DFT results

In-Ga-Zn oxide (amorphous, 2:3:1 metal atomic ratio), O atom (bonded to 2 In, 1 Ga and 1 Zn; 3.21 Å from the defect) at an O vacancy holding one H (charge -1; as H on metal; the missing O was bonded to 1 In and 2 Ga; nearest metals Ga at 2.0 Å, In at 2.1 Å, Ga at 2.2 Å, Ga at 2.6 Å and Ga at 3.4 Å) by LAK on r²SCAN geometries (remark: such values missed their lab check; a learned potential made the glass; it may ionize in a larger cell; metals trap two of the electrons, and in HSE06 such forms are almost never as stable as charge +1) → NQCC C_Q for ¹⁷O -3.28 MHz
amorphous InGaZnO4 of low density (5.24 g/cm³), O atom (bonded to 2 In, 1 Ga and 1 Zn at 1.87 to 2.18 Å), defect-free, quenched sample 4 by DFT-r2SCAN (remark: such values missed their lab check; a learned potential made the glass; the sign means little, as η is near 1) → NQCC C_Q for ¹⁷O 1.98 MHz, asymmetry parameter of the nuclear quadrupole interaction 0.96
In-Ga-Zn oxide (amorphous, 2:1:1 metal atomic ratio), O atom (bonded to 2 In, 1 Ga and 1 Zn; 3.98 Å from the defect) at interstitial H (charge -1; as a hydroxyl; nearest metals In at 2.5 Å, Zn at 2.6 Å, Ga at 2.6 Å, In at 2.6 Å and In at 3.0 Å) by HSE06 on r²SCAN geometries (remark: such values missed their lab check; a learned potential made the glass; it may ionize in a larger cell; metals trap two of the electrons, and in HSE06 such forms are almost never as stable as charge +1; includes a lasting rearrangement of the glass; the sign means little, as η is near 1) → NQCC C_Q for ¹⁷O -1.89 MHz
In-Ga-Zn oxide (amorphous, 1:3:2 metal atomic ratio), O atom (bonded to 2 In and 1 Ga at 1.84 to 2.15 Å), undefected host, quenched structure no. 2 by LAK on r²SCAN geometries (remark: such values missed their lab check; a learned potential made the glass) → NQCC C_Q for ¹⁷O 5.21 MHz
In-Ga-Zn oxide (amorphous, 3:2:1 metal atomic ratio), O atom (bonded to 2 In and 1 Ga; 2.78 Å from the defect) at an O vacancy holding two H (charge +2; as one H on metal and a hydroxyl; the missing O was bonded to 2 In, 1 Ga and 1 Zn; nearest metals Ga at 1.9 Å, Zn at 2.4 Å, In at 2.7 Å, In at 3.0 Å and In at 3.7 Å) by DFT-r2SCAN (remark: such values missed their lab check; a learned potential made the glass) → NQCC C_Q for ¹⁷O 5.02 MHz, asymmetry parameter of the nuclear quadrupole interaction 0.20
amorphous indium gallium oxide with an atomic In:Ga ratio of 1:1, O atom (bonded to 2 In and 1 Ga; 2.60 Å from the defect) at interstitial H (charge -1; as H on metal; nearest metals Ga at 1.6 Å, In at 1.8 Å, Ga at 3.3 Å, In at 3.3 Å and In at 3.5 Å) by DFT-r2SCAN (remark: such values missed their lab check; a learned potential made the glass; usually not the lowest form at this charge; includes a lasting rearrangement of the glass) → NQCC C_Q for ¹⁷O 5.94 MHz, asymmetry parameter of the nuclear quadrupole interaction 0.31
amorphous In-Ga-Zn oxide (In:Ga:Zn = 4:2:3), O atom (bonded to 3 In and 1 Zn; 2.65 Å from the defect) at interstitial H (charge -1; as H on metal; nearest metals Zn at 1.6 Å, In at 1.9 Å, In at 2.4 Å, In at 3.1 Å and In at 3.2 Å) by LAK on r²SCAN geometries (remark: such values missed their lab check; a learned potential made the glass; usually not the lowest form at this charge; includes a lasting rearrangement of the glass) → NQCC C_Q for ¹⁷O -1.95 MHz
In-Ga-Zn oxide (amorphous, 1:1:2 metal atomic ratio), O atom (bonded to 2 In and 1 Ga at 1.84 to 2.09 Å), undefected host, quenched structure no. 1 by HSE06 on r²SCAN geometries (remark: such values missed their lab check; a learned potential made the glass) → NQCC C_Q for ¹⁷O 5.21 MHz